First-principles data

Within r2SCAN+D4, B1 LiH is found to have a B_0 of 36 GPa. Experiment gives it a bulk modulus of 36 GPa (NaCl).